DFT results

Crystal, Space group, System, Method, Remark, Result
InGaZnO4 (amorphous), -, "O atom (bonded to 2 In and 1 Ga; 2.46 Å from the defect) at interstitial H (charge +1; as a hydroxyl; nearest metals Zn at 2.4 Å, Ga at 2.5 Å, In at 2.8 Å, In at 2.9 Å and Zn at 2.9 Å)", r2SCAN, "such values missed their lab check; a learned potential made the glass; includes a lasting rearrangement of the glass; the sign means little, as η is near 1", C_Q(¹⁷O) -5.07 MHz; electric-field-gradient (EFG) asymmetry η 0.99
α-quartz SiO2, P3221, "Ge on Si's site next to interstitial H, charge +1, C1 symmetry, local vibrational mode: the highest of 2, mainly a stretch of O-H", PBEsol at r2SCAN's lattice, "rough, as the stretch pulls hard on its neighbours", "harmonic mode frequency ω (72-site supercell, Brillouin zone sampled at one point) 3135 cm⁻¹"
monoclinic HfO2, "P21/c, no. 14", "substitutional phosphorus on the hafnium site (P(Hf)), charge +1, P relaxed off the site, no free-carrier scattering, 1e20 defects/cm³, averaged over directions", r2SCAN + T-matrix and Boltzmann transport, this method missed its lab check on dopants that give free carriers; the defect's scattering is probably a little low; the host's anharmonic force constants fit less well than usual, lattice thermal conductivity reduction at 300 K 33 %; additional thermal resistivity at 300 K 37 m K/kW
"Mo (110), bare", -, "reaction SiH2(NEt2)2 → C8H21N2Si* + H* (by C-H scission; SiH2(NEt2)2 = bis(diethylamino)silane), 1.12 nm² cell, gas at 10 Pa", transition-state theory on r2SCAN+rVV10, this method missed its lab check on sticking probabilities; crowded by its periodic images; with estimated vibrations, "log₁₀ of the Arrhenius prefactor for the surface reaction starting from the adsorbed state, in s⁻¹, at 250 °C 13.3; log10 k_fwd (k_fwd in s⁻¹, adsorbed reactant) at 250 °C 7.4"
decomposition of adsorbed CH3C(CH)(O)C(CH)CH2 to adsorbed CH3C(O)C(CH)CH2 and adsorbed CH on the Ru(10-11) surface, -, -, optB88-vdW//rev-vdW-DF2, not checked against measurements, energy of reaction with all species adsorbed separately -1.46 eV
Si(100)-(2×1):H with one H on each dimer atom, -, "etch step (*Si)Si(OH)3 + OH(g) → *Si• + Si(OH)4(g) (OH• breaking the last Si-Si back bond; once the site has reacted with 2 H2O), 1.18 nm² cell", r2SCAN+rVV10, not checked against measurements, ΔE_rxn (separated reactants → separated products) -3.08 eV